Simulation summary

Crystal, Space group, Functional, Result
TiPdCuAl, No. 216, DFT-r2SCAN, "unscreened plasma energy of the conduction electrons 3.32 eV; energy of the lowest-lying plasmon 15.61 eV; threshold photon energy ħω_ib for interband absorption 0.43 eV; solar absorptivity of the opaque material 48 %; light transmittance τv of a 10 nm layer 34 %; mean ε2 over 800–2500 nm (interband only, no Drude term) 33"
ScAuIn, No. 190, DFT-r2SCAN, R(450 nm) 44 %; R(550 nm) 57 %; R(633 nm) 57 %; R(650 nm) 56 %
skutterudite Co2Ge3Te3, -, DFT-r2SCAN, Co 3d orbital occupancy per atom 8.0; normalized first moment of the occupied Co 3d projected density of states about the VBM -1.73 eV; Ge 4s orbital occupancy per atom 1.6; normalized first moment of the occupied Ge 4s projected density of states about the VBM -8.01 eV; Ge 4p orbital occupancy per atom 2.6; normalized first moment of the occupied Ge 4p projected density of states about the VBM -3.17 eV
C14H19NO5S, No. 4, DFT-HSE06, calculated bandgap energy 5.6 eV
Sr3CaAs2N, No. 71, r2SCAN+rVV10, density of states at the Fermi energy 0.39 per eV per atom
Ce5Gd2O13, No. 160, r2SCAN shifted to the HSE06 gap, direct absorption edge (α = 1 μm⁻¹) 3.02 eV; calculated onset–gap separation (E_onset − E_gap) 0.27 eV; direct absorption edge (α = 10 μm⁻¹) 3.73 eV; α at 589 nm (direct transitions only) 0.00 per μm; ideal PCE at 0.5 μm absorber thickness (direct transitions only) 4.1 %
Ce2Si7, Cmmm, DFT-r2SCAN, R(450 nm) 63 %; R(550 nm) 64 %; R(633 nm) 66 %; R(650 nm) 67 %
MgZn3(CO3)4, R-3, DFT-r2SCAN, average Mg Bader charge 1.78 e; average Zn Bader charge 1.45 e; average C Bader charge 2.38 e; average O Bader charge -1.31 e